DFT results

PBEsol gives a two-dimensional crystal of ordered SnSTe0.25Se0.75 an E_form of -0.32 eV atom⁻¹.